| compound | case | functional | remark | result |
|---|---|---|---|---|
| Ru(0001)-p(2×2)-O (θ = 1/4, hcp sites) | C atom (in a molecule with no bond to the surface; bonded to 3 H and Si; 3.2 Å above the adsorbate-free surface's top heavy atom; one of 2 alike) of intact adsorbed SiMe3(OMe), surface coverage 0.99 nm⁻² | r2SCAN on r2SCAN+rVV10 geometries | the hole is probably overscreened in this small cell | QTAIM charge of C in the presence of the core hole, including the hole's charge -1.38 e; adsorbate Bader electron gain in the core-hole state (overstates charge transfer) 0.30 |
| bare Ni(111) | C atom (in C2H5; bonded to 2 H and C, and to 3 Ni of the surface) of the adsorbed product of the step ZnEt2 → ZnEt* + Et*, coverage 1.20 per nm² | r2SCAN on r2SCAN+rVV10 geometries | the product may have lower forms | initial-state Bader charge of C (no core hole) -0.34 e; QTAIM charge of C in the presence of the core hole, including the hole's charge -1.12 e; adsorbate Bader electron gain in the core-hole state (overstates charge transfer) 0.73 |
| bare InP(110) | C atom (bonded to H, N and C; one of 2 alike) of intact adsorbed pyridine, coverage 0.68 per nm² | r2SCAN on r2SCAN+rVV10 geometries | - | initial-state Bader charge of C (no core hole) 0.60 e |
| bare, unpassivated amorphous Al2O3 | C atom (bonded to H and 2 C; C-C 1.39 Å) of intact adsorbed pyridine, surface coverage 0.90 nm⁻² | r2SCAN on r2SCAN+rVV10 geometries | one small patch, and a learned potential made the glass; a bond of the surface opens; less sure, as electrons probably drifted into a level that the hole pulls down | QTAIM charge of C in the presence of the core hole, including the hole's charge -1.19 e; adsorbate Bader electron gain in the core-hole state (overstates charge transfer) 0.10 |
| clean Rh(111) | C atom (bonded to 3 H and C; one of 3 alike) of intact adsorbed tBuNH2, surface coverage 1.01 nm⁻² | r2SCAN on r2SCAN+rVV10 geometries | - | initial-state Bader charge of C (no core hole) -0.04 e; QTAIM charge of C in the presence of the core hole, including the hole's charge -1.12 e; adsorbate Bader electron gain in the core-hole state (overstates charge transfer) 0.36; initial-state C 1s CLS range over like atoms (max − min) 0.21 eV |
| clean (001)-oriented monoclinic HfO2 surface | C atom (bonded to 3 H and C; one of 2 alike) of intact adsorbed Ru(EtCp)2, surface coverage 0.95 nm⁻² | r2SCAN on r2SCAN+rVV10 geometries | the surface is metastable, as it has a lower form; partly dissociated, with a bond stretched by over 18%; a bond of the surface opens | initial-state Bader charge of C (no core hole) 0.03 e; QTAIM charge of C in the presence of the core hole, including the hole's charge -1.08 e; adsorbate Bader electron gain in the core-hole state (overstates charge transfer) 0.15; initial-state C 1s CLS range over like atoms (max − min) 0.12 eV |
| clean RuAl(110) | C atom (bonded to H, 2 C and Ru; C-C 1.42 to 1.43 Å, C-Ru 2.30 Å; one of 5 alike) of intact adsorbed RuCp2, surface coverage 1.00 nm⁻² | r2SCAN on r2SCAN+rVV10 geometries | partly dissociated, with a bond stretched by over 18%; at best metastable, as a reacted form is lower | initial-state Bader charge of C (no core hole) -0.12 e; QTAIM charge of C in the presence of the core hole, including the hole's charge -1.25 e; adsorbate Bader electron gain in the core-hole state (overstates charge transfer) 0.83; initial-state C 1s CLS range over like atoms (max − min) 0.45 eV |
| amorphous InGaZnO4 surface with OH at an areal density of 6.9 nm⁻² | C atom (in C4H11O3Si; bonded to 3 H and C; one of 2 alike) of the adsorbed product of the step O-Si(OEt)3* + H2O → O-Si(OH)(OEt)2* + EtOH (earlier: Si(OEt)4 binds at O-H and loses OEt as EtOH), surface coverage 0.86 nm⁻² | r2SCAN on r2SCAN+rVV10 geometries | one small patch, and a learned potential made the glass; the surface is metastable, as it has a lower form; the product may have lower forms | initial-state Bader charge of C (no core hole) 0.02 e; QTAIM charge of C in the presence of the core hole, including the hole's charge -1.12 e; adsorbate Bader electron gain in the core-hole state (overstates charge transfer) 0.07; initial-state C 1s CLS range over like atoms (max − min) 0.30 eV |
| α-cristobalite SiO2(101) with 2.4 OSiMe3 and 2.4 OH per nm² | C atom (in a molecule with no bond to the surface; bonded to H and 2 C; one of 4 alike) of intact adsorbed benzotriazole, coverage 0.61 per nm² | r2SCAN on r2SCAN+rVV10 geometries | one of several forms of this termination | initial-state Bader charge of C (no core hole) 0.03 e; QTAIM charge of C in the presence of the core hole, including the hole's charge -1.21 e; adsorbate Bader electron gain in the core-hole state (overstates charge transfer) 0.07; initial-state C 1s CLS range over like atoms (max − min) 0.16 eV |
| W(110), with half a layer of O in threefold hollows (2×1) | C atom (in CH3O; bonded to 3 H and O) of the adsorbed product of the step MeOH → OMe* + H* (MeOH dissociates at a bond to H), coverage 0.88 per nm² | r2SCAN on r2SCAN+rVV10 geometries | the product may have lower forms | initial-state Bader charge of C (no core hole) 0.41 e; QTAIM charge of C in the presence of the core hole, including the hole's charge -0.66 e; adsorbate Bader electron gain in the core-hole state (overstates charge transfer) 0.43 |
| clean AlN(10-10) | C atom (bonded to H and 2 C; one of 3 alike) of adsorbed RuCp2 (with a ligand detached from its metal), surface coverage 1.08 nm⁻² | r2SCAN on r2SCAN+rVV10 geometries | partly dissociated, with a bond stretched by over 18% | initial-state Bader charge of C (no core hole) -0.15 e; QTAIM charge of C in the presence of the core hole, including the hole's charge -1.22 e; adsorbate Bader electron gain in the core-hole state (overstates charge transfer) 0.23; initial-state C 1s CLS range over like atoms (max − min) 0.09 eV |
| bare Mo(110) | C atom (in C10H9Ni; bonded to 2 C, and to 3 Mo of the surface) of reacted NiCp2 (split into C10H9Ni (on Mo) and H (on Mo)), coverage 0.89 per nm² | r2SCAN on r2SCAN+rVV10 geometries | other products may be lower | initial-state Bader charge of C (no core hole) -0.55 e; QTAIM charge of C in the presence of the core hole, including the hole's charge -1.23 e; adsorbate Bader electron gain in the core-hole state (overstates charge transfer) 0.93 |